First-principles data

With PBEsol, we obtain for InGaPSb (No. 11) a formation energy per atom of 0.0 eV/atom.
Calculations on Cu₅In (No. 187) with LDA yield a formation energy per atom of 0.2 eV/atom.